Computed values

r2SCAN+rVV10 gives Rb3BiSe3 in P213 a cell volume per atom of 36.6 A^3/atom. r²SCAN gives Li3TcH6 in Pnnm an electric field gradient Vzz at Tc of -6.63 ×10²¹ V/m², an electric field gradient asymmetry η at the technetium nucleus of 0.97, a Tc quadrupolar coupling constant CQ (absolute value) of 20.7 MHz and a highest Tc NQR frequency of 3.16 MHz.